## Mg2CdZn2S5 (space group R3m)
DFT (PBEsol) results
unit-cell edge length a: 3.928 Å
lattice constant c: 48.45 Å
density: 3.478 g/cc
mean nearest-neighbour (NN) spacing: 2.377 Å
minimum interatomic distance: 2.315 Å

## HfZr<sub>2</sub>S<sub>2</sub>Se<sub>4</sub> (space group P3m1), Bi<sub>Se</sub> (site 3 of 4), substituted fraction x = 1/16
PBE+D3(BJ) results
unit-cell edge length a: 3.683 Å
lattice constant c: 18.08 Å
avg. dopant–NN distance (3 neighbors): 3.053 Å
atomic volume change ΔΩ/Ω<sub>0</sub>: 0.586 %